Calculated properties

DFT-HSE06 run on Cs3Na2GeAs3 (space group #189) finished: calculated band gap = 1.23 eV
DD-RSH-CAM with spin-orbit coupling run on HgAlS2 (space group #38) finished: calculated band gap = 2.86 eV